Simulation summary

HSE06 gives substitutional Al on an In site near the amorphous HfO₂/amorphous In₂O₃ interface (a-In₂O₃ side of interface 1, d = 6.7 Å) (remark: one site in one model; shallow levels aren't counted) a stable charge across the gap of amorphous In2O3 of 0.00 e.